alpha-quartz SiO2 in P3221, #154, N interstitial (N_{i}), total spin moment of 1 μB in the -2 charge state and 0 μB in the -3 charge state, with a metastable structure in the -2 charge state by DD-r2SCAN (remark: one charge is never the lowest (negative U); an unsure charge correction; one vibration describes it poorly; such barriers missed their lab check, and real ones can be far lower) -> classical electron trapping barrier from configuration-coordinate potential energy curves, defect charge -2 before capture 0.10 eV, Marcus barrier for electron capture in charge state -2 0.07 eV
β-Si3N4, Nb dopant on a Si site (Nb_{Si}), total spin moment of 0 μB in the -3 charge state and 1 μB in the -4 charge state, with a metastable structure in the -3 charge state by DD-r2SCAN (remark: one charge is never the lowest (negative U); an unsure charge correction; such barriers missed their lab check, and real ones can be far lower) -> classical electron trapping barrier from configuration-coordinate potential energy curves, defect charge -3 before capture 0.16 eV, Marcus barrier for electron capture in charge state -3 0.15 eV
monoclinic HfO2 in P21/c, #14, Cr dopant on a Hf site (Cr_{Hf}), M_tot = 1 μ_B at q = +1, M_tot = 2 μ_B at q = 0 by r2SCAN meta-GGA (remark: the host also self-traps holes; from an extrapolated curve; such barriers missed their lab check, and real ones can be far lower) -> classical hole capture barrier at charge 0 from the configuration coordinate diagram 0.04 eV, activation barrier for capture of a hole at charge 0, Marcus model 0.06 eV
GaN, Ag dopant on a Ga site (Ag_{Ga}), total spin moment of 1 μB in the -1 charge state and 0 μB in the -2 charge state, with a metastable structure in the -1 charge state by DD-r2SCAN (remark: from an extrapolated curve; such barriers missed their lab check, and real ones can be far lower) -> classical hole capture barrier at charge -2 from the configuration coordinate diagram 1.57 eV
Si, Te–Au complex (Te_{Si}–Au_{Si}), M_tot = 2 μ_B at q = +1, M_tot = 1 μ_B at q = 0 by r2SCAN meta-GGA (remark: the spin is unsure; the carrier changes its orbital on the way; a real capture probably passes through an excited state; from an extrapolated curve; such barriers missed their lab check, and real ones can be far lower) -> classical electron trapping barrier from configuration-coordinate potential energy curves, defect charge +1 before capture 0.26 eV, classical hole capture barrier at charge 0 from the configuration coordinate diagram 0.05 eV
InGaZnO4 in P2/m, #10, W dopant on an In site (W_{In}), ordered-cation cell, In site, coordination number 6 (O), d_avg = 2.19 Å, M = 0 μB (q = +3), M = 1 μB (q = +2) by HSE06 hybrid DFT (remark: such barriers missed their lab check, and real ones can be far lower) -> classical electron trapping barrier from configuration-coordinate potential energy curves, defect charge +3 before capture 0.02 eV, Marcus barrier for electron capture in charge state +3 0.01 eV, classical hole capture barrier at charge +2 from the configuration coordinate diagram 0.50 eV, activation barrier for capture of a hole at charge +2, Marcus model 0.19 eV
β-Ga2O3, Ni dopant on a Ga site (Ni_{Ga}), Ga site type: 6 × O at mean 2.00 Å, spin polarization 0 μB at q = +1 and 1 μB at q = 0 by DD-r2SCAN (remark: a lower electronic state was found; the host also self-traps holes; such barriers missed their lab check, and real ones can be far lower) -> classical hole capture barrier at charge 0 from the configuration coordinate diagram 0.01 eV, activation barrier for capture of a hole at charge 0, Marcus model 0.01 eV
4H-SiC, Mo interstitial (Mo_{i}), M_tot = 1 μ_B at q = +1, M_tot = 0 μ_B at q = 0 by HSE06 hybrid DFT (remark: from an extrapolated curve; such barriers missed their lab check, and real ones can be far lower) -> classical hole capture barrier at charge 0 from the configuration coordinate diagram 1.47 eV